Calculated properties

r2SCAN meta-GGA gives orthorhombic La$_3$Pt$_4$Ge$_4$ in Immm an E$_f$ of -1.1 eV/atom.